DFT results

MgCu₂ZrTe₄ [I4̄2m] | PBEsol (remark: without LO-TO splitting) | top optical phonon: 247 cm⁻¹